SevenNet-l3i5 (machine-learned potential) gives CdSc<sub>2</sub>SnO<sub>6</sub> (P-6m2) (remark: without LO-TO splitting) a highest optical phonon frequency at Γ of 666 cm-1. GGA-PBE predicts that BaSrHfPbO<sub>6</sub> (F-43m) (remark: without LO-TO splitting) has a highest optical phonon frequency at Γ of 745 cm-1. PET-OMat-S (machine-learned potential) predicts that Mn<sub>2</sub>CuZn (P4/mmm) (remark: not the ground state; without LO-TO splitting) has a highest optical phonon frequency at Γ of 219 cm-1. GGA-PBEsol predicts that BaFCl (P4/nmm) (at the lattice parameters of SrFCl) (remark: without LO-TO splitting) has a highest optical phonon frequency at Γ of 346 cm-1.